Calculated properties

According to optB88-vdW//rev-vdW-DF2, SiH2I2* dissociation to SiH2I* + I* on the (111) face of Si-terminated NiSi2 carrying 5.2 CH2CHCH2 per nm² (1.15 nm² surface supercell) (remark: the same calculation in rev-vdW-DF2 missed its lab check on clean surfaces' barriers; the surface itself rearranges; the layer has a lower arrangement that the search missed; the barrier may be too high, as the path starts above the reactants' lowest state; the layer rearranges into a higher form than its reference, and a lower one may exist; the search may have missed a lower arrangement of the layer; only an estimate, as no saddle converged) has a reaction barrier measured from the adsorbed reactant of 1.79 eV and a reverse activation energy relative to the separately adsorbed products of 1.82 eV.
According to HSE06 on r²SCAN geometries, an O atom (bonded to 2 In and 2 Zn at 1.99 to 2.34 Å) in amorphous In-Zn oxide (In:Zn = 1:2) (defect-free, quenched sample 7) (remark: such values missed their lab check; a learned potential made the glass) has an electric quadrupole coupling constant C_Q of the O-17 nucleus of 3.76 MHz.
At the r2SCAN meta-GGA level, the Zr_i defect in monoclinic zirconium dioxide (net spin moment: 0 μB for charge +4, 1 μB for charge +3) (remark: this method missed its lab check) shows a (4+/3+) CTL above the VBM of 2.19 eV and a (4+/3+) CTL below the CBM of 1.96 eV.
According to rev-vdW-DF2, adsorbed NH2NH on a ruthenium (10-15) surface already covered with 1.8 ethylbenzene molecules per square nanometer (1.69 nm² cell, PhEt: ethylbenzene) (remark: this method missed its lab check on clean surfaces; the clean surface was searched harder than the layer; the clean surface's cell may differ in width) has an adsorption energy relative to that on the clean surface (positive = destabilized) of 0.36 eV.
According to PBE0-D3(BJ)//ωB97X-D3(BJ), the gas-phase ion-pair formation e⁻ + ScH(iPr)2 → ScH(iPr)⁺ + iPr⁻ + e⁻ (remark: not checked against measurements) has a thermodynamic energy threshold E_thr at 0 K of 8.62 eV.
According to r²SCAN+rVV10, the band of the Hf-O stretch of O bonded to Hf and Mo (mixed with the Mo-O stretch of O bonded to three Hf and Mo; the higher in wavenumber of 2 such; one mode per cell) at the reacting site after the step O-MoO2Cl* + H2O → O-MoO2(OH)* + HCl (earlier: MoO2Cl2 binds at O-H and loses Cl as HCl) on hydroxylated monoclinic HfO2(-111), with 2.3 terminal OH and 2.3 bridging OH per nm² (1.3 nm² cell) (remark: such values missed their lab check in r2SCAN+rVV10; the product may have lower forms) has a harmonic vibrational wavenumber ν̃ of 503 cm-1.
At the HSE06 hybrid DFT level, Re on Zn's site in wurtzite ZnO (P63mc) (charge +3, spin 1, about C3v symmetry, nucleus: O with 1 Re at 1.86 Å and 3 Zn at 2.12 to 2.23 Å, 1.86 Å from the atom with the most spin, mean of 3 alike) shows a ¹⁷O principal hyperfine coupling constant (smallest in magnitude) of 4.17 MHz, a ¹⁷O A-tensor eigenvalue of intermediate magnitude of 6.51 MHz, a ¹⁷O A-tensor eigenvalue of largest magnitude of -18.9 MHz and a core contribution to the ¹⁷O Fermi contact term of 4.15 MHz.
According to HSE06 hybrid DFT, an Al atom (bonded to 4 O at 1.80 to 1.87 Å; 1.9 Å from the defect's centre; 2.6 Å into the amorphous Al2O3 from the interface) at an O vacancy (charge 0; 1.0 Å into the amorphous Al2O3 from the interface) in a stack of amorphous Al2O3 film on a β-Ga2O3(-201) substrate (remark: one small model of the interface; the glass has partly ordered) has a ground-state Al partial charge from intrinsic atomic orbitals of 1.15 e.
At the HSE06 (partly with r²SCAN force constants) + T-matrix level, the In_Si defect in c-silicon (net charge -1 e) (remark: not checked against measurements) shows a minimum resonant phonon-scattering frequency, sharp or broad, from the phase shifts δ(ω) of 2.4 THz.
According to rev-vdW-DF2, AlH2F* → AlH2* + F* on Al/Ru-terminated RuAl(110) has a length of the breaking Al-F bond in the transition state of 2.79 Å, a transition-state imaginary-mode wavenumber with immobile slab atoms, sign dropped of 70 cm-1, a net Bader charge of the adsorbate at the transition state of -0.05 e and a ZPE correction to the forward barrier of -0.02 eV.
According to RPBE ΔSCF on r²SCAN+rVV10 geometries, a C atom (bonded to 3 H and Si; C-Si 1.91 Å) of intact adsorbed SiMe3(NHSiMe3) on Ir(111) with a quarter monolayer of O adsorbed at fcc hollows in a (2×2) pattern (adsorbate coverage of 0.98 per nm²) (remark: not checked against measurements) has a core-level C 1s binding-energy shift (relative to C bonded to 3 H and Si in gaseous SiMe3(NHSiMe3), 1.87 Å from its heavy neighbour, after adding the adsorbate-free surface's work function) of -0.96 eV.
At the GGA-PBEsol level, migration of the As interstitial in bixbyite scandia (path: the lowest for long-range travel, charge -1) (remark: not checked against measurements) shows a barrier height for migration of 1.14 eV, a migration volume ΔVm = ∂Em/∂P of 3.8 Å^3, a dE_m/dε for in-plane biaxial strain, (001) plane (ε > 0 in tension, min. over orientations) of -199 meV/%, a dE_m/dε for in-plane biaxial strain, (001) plane (ε > 0 in tension, max. over orientations) of 42 meV/%, a smallest signed change in migration barrier per unit tensile strain over all orientations, uniaxial stress along [110] of -108 meV/% and a highest change in migration barrier per unit tensile strain over all orientations, uniaxial stress along [110] of 52 meV/%.
At the G0W0@ωB97X-D3(BJ)//ωB97X-D3(BJ) level, gaseous RhCp(CO)(PH3) (name: carbonyl(cyclopentadienyl)(phosphine)rhodium) (remark: not checked against measurements) shows a negative of the energy of occupied level 19 relative to vacuum, counted from the highest, degenerate levels grouped of 26.9 eV and a negative of the energy of occupied level 20 relative to vacuum, counted from the highest, degenerate levels grouped of 33.6 eV.
At the HISS + transition-state theory with a kT/h prefactor level, a near-interface Ge dangling-bond defect backed by one Ge and two Si at SiO2 on relaxed Si0.25Ge0.75(001) (0.9 Å into the Si0.25Ge0.75 from interface 1, total charge 0, reaction: Ge• + HF → Ge-F + H) (remark: one path at one site in one model; the released atom ends up bonded, not free; an end point may not be fully relaxed; the products have a lower arrangement; not checked against measurements) shows a log10(k_rev/s⁻¹) with zero-point energy correction at 125 °C of 0.8 and a log10(k_rev/s⁻¹) with zero-point energy correction at 400 °C of 6.0.
At the GGA-PBEsol level, the band of the bend of CH bonded to two C and Ru (the 6th highest in wavenumber of 6 such; 3 modes per cell) at the reacting site after the step RuCp2 → Ru(C5H5)* + C5H5* on adsorbate-free Al(111) (1.1 nm² supercell) (remark: such values missed their lab check in r2SCAN+rVV10; the product may have lower forms) shows an intensity-weighted ⟨ν̃_harm⟩ of 766 cm-1.
At the HISS level, the Zr_C defect in cubic diamond (carbon) (net spin moment: 0 μB for charge 0, 1 μB for charge -1) (remark: such values missed their lab check) shows a vertical electron photoionization energy of the defect in charge state -1 of 0.81 eV and a vertical emission energy for recombination of a valence band hole with the defect in charge state -1 of 5.21 eV.